- Ti(0001) whose terrace holds 0.8 Br atoms per nm², etch step *TiBr + *Br → TiBr2(g) (the Ti is an adatom, and takes Br from the terrace), in-plane supercell area: 1.19 nm2: RPBE//r2SCAN+rVV10 (remark: not checked against measurements; its electronic state is in doubt; other bonds change too; r2SCAN+rVV10's magnetism here may be an artefact; the open-shell product is less sure) reaction energy to the separated products 3.70 eV, E$_{des}$ of the gaseous product 3.68 eV, desorption energy of the gaseous product from its lowest adsorbed form found 3.76 eV
- bond-breaking step that turns adsorbed COOH into adsorbed CO$_2$ plus hydrogen adatom on Al/Ru-terminated RuAl(110): RPBE//rev-vdW-DF2 (remark: not checked against measurements) surface reaction energy ΔE, each adsorbate in its own cell -0.15 eV
- amorphous SiO2 with 4.1 OH per nm², reaction O-H* + O-Nb(NtBu)(NEt2)2* → (O)2Nb(NtBu)(NEt2)* + HNEt2 (later ligand exchange; following O-H* + Nb(NtBu)(NEt2)3 → O-Nb(NtBu)(NEt2)2* + HNEt2; the grafted Nb is bonded to one O of the surface), 1.45 nm² cell: HSE06-D3(BJ)//r2SCAN+rVV10 (remark: not checked against measurements; may be largely strain; one patch of a glass that a learned potential made) reaction energy to the separated products 0.23 eV, reaction energy with the products still adsorbed -0.28 eV, gaseous product desorption energy 0.51 eV
- otherwise clean InAs(110) surface, reaction H* + H* → H2(g) (recombinative desorption) at two top atoms that face each other across a trough (In-H and As-H), 1.57 nm² simulation cell: rev-vdW-DF2//r2SCAN+rVV10 (remark: not checked against measurements) reaction energy to the separated products -0.50 eV, ΔE$_{rxn}$ (adsorbed products, before desorption) -0.56 eV, product desorption energy 0.06 eV
- acac loss from adsorbed Rh(C$_2$H$_4$)$_2$(acac), giving Rh(C$_2$H$_4$)$_2$* + acac*, on Rh(100), acac: acetylacetonate: optB88-vdW//rev-vdW-DF2 (remark: this method puts whole depositions too far uphill) surface reaction energy ΔE, each adsorbate in its own cell -0.70 eV
- surface decomposition of CH$_3$C(CH$_3$)CH$_3$* to CH$_3$C(CH$_2$)CH$_3$* + H* on the Al termination of NiAl(100): RPBE//rev-vdW-DF2 (remark: not checked against measurements) surface reaction energy ΔE, each adsorbate in its own cell -0.31 eV
- H-loss step CH$_2$CCC* → CHCCC* + H* on the ScSi(010) slab (Sc/Si-terminated, bulk cell edges c < a < b): rev-vdW-DF2 (remark: not checked against measurements) surface reaction energy ΔE, each adsorbate in its own cell 0.41 eV
- H$_2$(ads) → 2 H(ads) on Si-terminated NiSi$_2$(111), Cl precoverage 7.8 nm⁻², periodic surface cell of 1.15 square nanometres: rev-vdW-DF2 (remark: not checked against measurements) surface reaction energy ΔE, each adsorbate in its own cell 0.32 eV
- Zn(C$_2$H$_5$)_ads + PtF$_6$_ads → Zn(C$_2$H$_5$)F_ads + PtF$_5$_ads over Pt(111): rev-vdW-DF2 (remark: this method puts whole depositions too far uphill) surface reaction energy ΔE, each adsorbate in its own cell -0.59 eV
- surface step Si(CH$_3$)$_2$(CHCH$_2$)* → Si(CH$_3$)(CHCH$_2$)* + CH$_3$* on aluminum/copper-terminated η2-CuAl(001), cell axes b < c < a: RPBE//rev-vdW-DF2 (remark: not checked against measurements) surface reaction energy ΔE, each adsorbate in its own cell 0.18 eV
- the reaction TaF* → Ta* + F* on Al-terminated Al3Ta(110) precovered with 9.3 C per nm², 1.4 nm² cell: r2SCAN+rVV10//rev-vdW-DF2 (remark: this method puts whole depositions too far uphill; the surface itself rearranges; the layer rearranges into a lower form than its reference; an adsorbed state may be short-lived; the layer has a lower arrangement that the search missed; the search may have missed a lower arrangement of the layer; may include a further rebuilding of the surface) surface reaction energy ΔE, each adsorbate in its own cell -1.08 eV
- NH$_2$* + O* → NH* + OH* on the Si-terminated HfSi(210) surface (b < c < a): r2SCAN+rVV10//rev-vdW-DF2 (remark: not checked against measurements) surface reaction energy ΔE, each adsorbate in its own cell 0.23 eV
- bare α-Al2O3(1-102), etch step *OH + *OH → *O + H2O(g) (H2O forming from OH and a neighbouring OH; once the site has reacted with 2 HCl), 1.22 nm² cell: RPBE//r2SCAN+rVV10 (remark: not checked against measurements; the initial surface may have a lower form) reaction energy to separated products 2.76 eV, ΔE to the adsorbed products, before desorption 1.21 eV
- otherwise H-terminated AlN(0001), reaction C2H5* → H* + C2H4(g) (β-hydride elimination; the group's β H atom goes to a surface Al atom that is two bonds from its site) at two neighbouring top atoms (Al-C2H5 and Al-H), 0.75 ML H coverage, 1.00 nm² surface cell: HSE06-D3(BJ)//r2SCAN+rVV10 (remark: not checked against measurements) reaction energy to the separated products 2.24 eV, ΔE$_{rxn}$ (adsorbed products, before desorption) 1.03 eV, product desorption energy 1.21 eV
- (0001) face of 4H-SiC with one hydrogen atom bonded to every surface silicon atom, etch step (*C)3Si• + CF3I(g) → (*C)3SiI + CF3(g) (the dangling bond taking I from CF3I), lateral cell size: 0.98 nm²: HSE06-D3(BJ)//r2SCAN+rVV10 with a ωB97M-V cluster correction (remark: not checked against measurements; on the hexagonally stacked one of this polytype's two terraces) reaction energy ΔE$_r$ (free reactants → free products) -1.29 eV, E(adsorbed products) − E(separated reactants) -1.37 eV, desorption energy of the gas-phase product 0.08 eV
- Si$_{0.5}$Ge$_{0.5}$(100)-(2×1), with one Cl on each dimer atom, etch step (*Si)2SiCl2 + Cl(g) → (*Si)SiCl3 + *Si• (Cl• breaking the Si-Si back bond; once the site has reacted with 1 Cl2), before the step the site Si has bonds of 2.04 and 2.06 (to Cl) and 2.33 and 2.34 Å (to Si), 1.22 nm² slab cell: r2SCAN+rVV10 (remark: not checked against measurements; includes the strain of a crowded layer; its electronic state is in doubt; one random arrangement of the alloy; without the halogen atom's spin-orbit coupling) energy of reaction at the most stable site found, referenced to the separated reactants -2.51 eV
- fluorinated β-Ga$_2$O$_3$(010) with 2.9 terminal and 8.7 bridging F per nm², etch step *GaF3 + HCl(g) → *GaF3-Cl + H (on 1 O), where Cl is shared with Ga (HCl splitting its H-Cl bond), lateral cell size: 1.37 nm²: HSE06-D3(BJ)//r2SCAN+rVV10 (remark: not checked against measurements; other bonds change too; the product isn't quite the equation's; the surface is metastable, as it has a lower form) relative energy of the product (separated reactants = 0) -0.95 eV
- reaction SiH2I2* → SiH2I* + I* on Si-terminated IrSi(011) (axes b < a < c) precovered with 4.4 PF3 per nm², periodic surface cell of 1.57 square nanometres: optB88-vdW//rev-vdW-DF2 (remark: not checked against measurements; an adsorbed state may be short-lived) surface reaction energy ΔE, each adsorbate in its own cell -0.12 eV
- GaSb(110) at zero adsorbate coverage, etch step (*Br)(*Sb)GaBr2 → the surface without it + GaBr3(g) (GaBr3 leaving; once the site has reacted with 3 Br2), in-plane supercell area: 1.58 nm2: RPBE//r2SCAN+rVV10 (remark: not checked against measurements) reaction energy to the separated products, at the best site found -0.10 eV
- reaction Al(N(CH3)2)2(acac)* → Al(N(CH3)2)(acac)* + N(CH3)2* on Al/Cu-terminated θ-CuAl2(101), acac: acetylacetonate: optB88-vdW//rev-vdW-DF2 (remark: this method puts whole depositions too far uphill) surface reaction energy ΔE, each adsorbate in its own cell -0.38 eV
- reaction of adsorbed cyclopentadienyl to give adsorbed CHCHCHCHCH on the (111) surface of copper: RPBE//rev-vdW-DF2 (remark: not checked against measurements) surface reaction energy ΔE, each adsorbate in its own cell 1.61 eV
- the reaction Hf(NH3)CpCl2* → HfCpCl2* + NH3* on Hf/N-terminated HfN(100): optB88-vdW//rev-vdW-DF2 (remark: this method puts whole depositions too far uphill) surface reaction energy ΔE, each adsorbate in its own cell -0.66 eV
- reaction TiCpCl3* + SiH3* → TiCpCl2* + SiH3Cl* on Si/Ti-terminated Ti5Si3(0001): r2SCAN+rVV10//rev-vdW-DF2 (remark: this method puts whole depositions too far uphill; run without spin, with rev-vdW-DF2's change with spin added; the program warned about an electronic state; an adsorbate's ring lies on the surface, and has nearly left its metal) surface reaction energy ΔE, each adsorbate in its own cell -1.04 eV
- otherwise H-covered Ge(001)-2×1, reaction Si2H5* + H* → SiH2* + SiH4(g) (elimination from an adsorbed fragment; the group's SiH3 leaves with the other site's H, and its Si atom bonds to that site) at neighbouring atoms of two dimers in one row (Ge-Si2H5 and Ge-H), 2.56 nm² cell: r2SCAN+rVV10 (remark: not checked against measurements) reaction energy to the separated products 1.08 eV, ΔE$_{rxn}$ (adsorbed products, before desorption) 0.89 eV, product desorption energy 0.20 eV
- scission of surface-bound CHCHO into surface-bound HCO and CH on Ir(100): rev-vdW-DF2 (remark: not checked against measurements) surface reaction energy ΔE, each adsorbate in its own cell -0.62 eV
- *MoO$_2$I$_2$ → *MoO$_2$I + *I on Mo(110) predosed with carbon to 8.9 atoms nm⁻², periodic surface cell of 1.12 square nanometres: RPBE//rev-vdW-DF2 (remark: this method puts whole depositions too far uphill; the surface itself rearranges; the layer rearranges into a higher form than its reference, and a lower one may exist; it may split as it lands; the layer has a lower arrangement that the search missed; may include a further rebuilding of the surface) surface reaction energy ΔE, each adsorbate in its own cell -0.22 eV
- reaction Al(CH3CH(CH2)CH3)3Cl* + ZrCpCl2* → Al(CH3CH(CH2)CH3)2Cl* + Zr(CH3CH(CH2)CH3)CpCl2* on Al-terminated D023-ZrAl3(110): r2SCAN+rVV10//rev-vdW-DF2 (remark: this method puts whole depositions too far uphill) surface reaction energy ΔE, each adsorbate in its own cell 0.18 eV
- ZrN(100) at zero adsorbate coverage, etch step *NH2 + *NH → *N + NH3(g) (NH3 forming from NH2 and a neighbouring NH; once the site has reacted with 3 HF), in-plane supercell area: 1.36 nm2: rev-vdW-DF2//r2SCAN+rVV10 (remark: not checked against measurements; its electronic state is in doubt; the initial surface may have a lower form) reaction energy to the separated products 0.84 eV, surface reaction energy before product desorption -0.65 eV
- amorphous TeO2, reaction Te-O + HF → Te-F + H-O of one molecule with one Te-O bond, mean over 3 typical bonds: r2SCAN on r2SCAN+rVV10 geometries (remark: the same calculation in r2SCAN+rVV10 missed its lab check on reaction energies; a learned potential made the glass; many such bonds gave no path; at some sites the attacked bond doesn't fully break) ΔE$_r$ with respect to the isolated gas molecule and the empty glass host (exothermic if < 0) 0.19 eV
- reaction Co(tmeda)* → Co* + tmeda* on Co/Si-terminated CoSi2(110), tmeda: tetramethylethylenediamine: rev-vdW-DF2 (remark: this method puts whole depositions too far uphill) surface reaction energy ΔE, each adsorbate in its own cell -0.55 eV
- dissociation of adsorbed SiClI into adsorbed SiI and Cl on Mo/Si-terminated tetragonal MoSi$_2$(110): rev-vdW-DF2 (remark: not checked against measurements) surface reaction energy ΔE, each adsorbate in its own cell -0.14 eV
- elementary step SiHCl$_3$(ads) → SiHCl$_2$(ads) + Cl(ads) on PF$_3$-precovered (2.9 nm⁻²) δ-Ni$_2$Si(100) with Ni termination, indexed in the b < a < c setting, periodic surface cell of 1.05 square nanometres: optB88-vdW//rev-vdW-DF2 (remark: not checked against measurements; the layer rearranges into a higher form than its reference, and a lower one may exist; an adsorbed state may be short-lived; it may split as it lands) surface reaction energy ΔE, each adsorbate in its own cell -0.59 eV